Simulation summary

## Cd3CaC4O12 in P-1
MACE-MPA-0 (machine-learned potential) results
remark: doubtful: the cell and its end members may not have kept one structure
CaCO3–CdCO3 mixing energy (Pnma endmembers as reference): 1.851 meV per atom